{"compound": "Mn2Bi3", "space_group": "R-3c", "system": "(10-11) surface, 8.5 Å film", "method": "PBEsol+DMFT", "long-time d-shell moment in the paramagnet (maximum over sites) [μ_B]": 3.928, "highest instantaneous on-site magnetic moment of the d electrons [μ_B]": 3.998}
{"compound": "2H-NiBaO₃", "system": "substitutional Nb impurity at the Ni site (Nb_Ni), 1 in 6", "method": "PBEsol+DMFT", "long-time d-shell moment in the paramagnet (maximum over sites) [μ_B]": 0.619, "highest instantaneous on-site magnetic moment of the d electrons [μ_B]": 1.277}
{"compound": "kotulskite (PdTe)", "space_group": "P6₃/mmc, hexagonal", "system": "substitutional Cl impurity at the Te site (Cl_Te), 1 in 16", "method": "PBEsol+DMFT", "long-time d-shell moment in the paramagnet (maximum over sites) [μ_B]": 0.037, "highest instantaneous on-site magnetic moment of the d electrons [μ_B]": 0.761}
{"compound": "paramontroseite VO₂", "method": "PBEsol+DMFT", "long-time d-shell moment in the paramagnet (maximum over sites) [μ_B]": 0.704, "highest instantaneous on-site magnetic moment of the d electrons [μ_B]": 1.586}
{"compound": "AlPtMnTi", "space_group": "F4̄3m, cubic", "system": "(110) facet, 8.5 Å film", "method": "PBEsol+DMFT", "long-time d-shell moment in the paramagnet (maximum over sites) [μ_B]": 3.657, "highest instantaneous on-site magnetic moment of the d electrons [μ_B]": 3.761}
{"compound": "FeMn₃Sc₂", "space_group": "P6₃/mmc, hexagonal", "method": "PBEsol+DMFT", "long-time d-shell moment in the paramagnet (maximum over sites) [μ_B]": 0.567, "highest instantaneous on-site magnetic moment of the d electrons [μ_B]": 2.126}
{"compound": "Co₅Ir₃", "space_group": "I4̄m2, tetragonal", "method": "PBEsol+DMFT", "long-time d-shell moment in the paramagnet (maximum over sites) [μ_B]": 0.685, "highest instantaneous on-site magnetic moment of the d electrons [μ_B]": 1.629, "effective mass enhancement": 1.830}
{"compound": "CoRh₃La₈", "space_group": "R3̄m, rhombohedral", "system": "neutral Co-on-Rh antisite (Co_Rh), 24-atom cell", "method": "PBEsol+DMFT", "long-time d-shell moment in the paramagnet (maximum over sites) [μ_B]": 0.075, "highest instantaneous on-site magnetic moment of the d electrons [μ_B]": 1.395}